Computed values

When intermetallic Ir<sub>4</sub>CoPtNi<sub>2</sub> (space group No. 115) ((2+2) SL) is calculated with MS1 (remark: doubtful: it includes the strain energy of another functional's geometry), the E<sub>form</sub> is 0.03 eV per atom. When HfRuGe (hafnium ruthenium germanide) (space group No. 62) is calculated with PET-OMAD-S (machine-learned potential), the E<sub>form</sub> is -0.74 eV per atom. When a 2D sheet of nickel(II) telluride (NiTe) (2L, θ = 0°, Te aligned over a deeper Te atom) is calculated with HSE06+D3(BJ), the computed bandgap energy is 0.00 eV. We ran PET-OMat-S (machine-learned potential) on intermetallic W<sub>2</sub>IrPt<sub>5</sub> (space group No. 38) and found that its bulk modulus B<sub>0</sub> is 278 GPa. When MoWIrCo (space group P4/mmm) (1 + 1 superlattice) is calculated with PET-OMat-S (machine-learned potential), the bulk modulus B<sub>0</sub> is 282 GPa. When intermetallic NbCd<sub>3</sub> (space group No. 221) is calculated with optPBE-vdW, the density of states within about 0.4 eV of the Fermi energy is 0.537 states/eV per atom. When CdSSe<sub>2</sub> (space group No. 12) is calculated with v2-sregTM, the density of states within about 0.4 eV of the Fermi energy is 0.100 states/eV per atom. When ordered AmOBr<sub>0.5</sub>Cl<sub>0.5</sub> (space group No. 99) ((1+1) SL) is calculated with DFT-r2SCAN, the V/N is 19.5 A^3/atom. We ran DFT-HSE06 on a sheet of SnZnS2 (two layers, turned 180°, S over S) (remark: doubtful) and found that its work function φ is 3.15 eV. We ran DFT-PBEsol on NdPt2SiGe (space group I4mm) (1 + 1 superlattice) and found that its density of states within about 0.4 eV of the Fermi energy is 1.729 states/eV per atom, its degree of spin polarisation around E<sub>F</sub> is 59.49 % and its largest local spin magnetic moment μ<sub>spin</sub> is 3.035 μ_B. We ran DFT-HSE06 on ordered V<sub>2</sub>CSn<sub>0.5</sub>Ge<sub>0.5</sub> (space group No. 164) ((2+2) SL) and found that its density of states within about 0.4 eV of the Fermi energy is 0.492 states/eV per atom. When intermetallic ScNiAl<sub>2</sub> (space group No. 63) is calculated with SevenNet-l3i5 (machine-learned potential), the E<sub>form</sub> is -0.68 eV per atom. When ordered In<sub>0.5</sub>Ga<sub>0.5</sub>VO<sub>4</sub> (space group No. 3) ((1+1) SL) is calculated with BEEF-vdW, the m<sub>h</sub>* (harmonic average over directions) is 1.251 m₀. When AgGaSeS (space group No. 115) ((2+2) SL) is calculated with DFT-HSE06, the shear modulus (VRH average) is 21.70 GPa, the VRH Young's modulus is 58.12 GPa, the elastic constant C<sub>11</sub> is 101.2 GPa, the elastic constant C<sub>12</sub> is 26.93 GPa, the elastic constant C<sub>13</sub> is 49.40 GPa and the elastic constant C<sub>33</sub> is 88.48 GPa. When AgAuC<sub>2</sub>O<sub>6</sub> (space group No. 155) ((2+2) SL) is calculated with MS-B86bl, the density of states within about 0.4 eV of the Fermi energy is 0.494 states/eV per atom. As measured, PbO (Pbcm) has a band gap of 2.7 eV (orthorhombic, indirect). We ran DFT-HSE06 on massicot (lead(II) oxide) and found that its computed bandgap energy is 2.95 eV.